{"formula": "Hf2N2O", "sg": "P21/m", "xc": "DFT-PBEsol", "volume [Å³/atom]": 12}
{"formula": "HfCoGe", "sg": "P4/nmm", "xc": "SCAN", "density of states within about 0.4 eV of the Fermi level [states/eV per atom]": 0.587}
{"formula": "La₄AgIn(110) slab", "sg": "P4/mmm", "case": "11.1 Å film", "xc": "DFT-PBEsol", "surface energy [J/m2]": 0.8}
{"formula": "CdZn₂Se₃(10-10) slab", "sg": "P31m", "case": "12.2 Å film", "xc": "DFT-r2SCAN", "calculated smallest direct gap [eV]": 2.051}
{"formula": "CdSnO3", "sg": "R3c", "case": "(11-20) surface, 8.3 Å film", "xc": "DFT-PBEsol", "ionization energy [eV]": 6.6}
{"formula": "ordered Sr₀.₅Ca₁.₅Ge", "sg": "Pmc2₁", "xc": "DFT-HSE06", "calculated smallest direct gap [eV]": 0.815}
{"formula": "Heusler YCu₂In", "sg": "Fm-3m", "xc": "DFT (LDA)", "calculated band gap [eV]": 0.0}
{"formula": "InGa2AlP4", "sg": "I-4", "case": "Sn substituting for Al, 1 in 5", "xc": "PBEsol+D3(BJ)", "remark": "doubtful: it includes the strain energy of another functional's geometry", "substitution energy [eV]": 2.0}
{"formula": "Ti₄N₃", "sg": "Cmmm", "case": "neutral vacant Ti site (VTi) (4-fold site), 28-atom cell, N-rich", "xc": "DFT-PBEsol", "formation energy [eV]": 0.3}
{"formula": "Rb₂YScS₄(11-20) slab", "sg": "P-3m1", "case": "7.8 Å film", "xc": "HISS", "electron affinity [eV]": 1.6}
{"formula": "TiPt", "sg": "P4/mmm", "xc": "DFT-r2SCAN", "density of states within about 0.2 eV of the Fermi level [states/eV per atom]": 0.983, "mean Fermi velocity [10⁵ m/s]": 4.190}
{"formula": "LaNi4In6", "sg": "I-42m", "case": "(100) surface, 10.0 Å film", "xc": "DFT-r2SCAN", "mean distance to the nearest neighbour [Å]": 2.592, "distance between the film's outermost nuclei [Å]": 9.058, "shortest distance between two atoms [Å]": 2.401}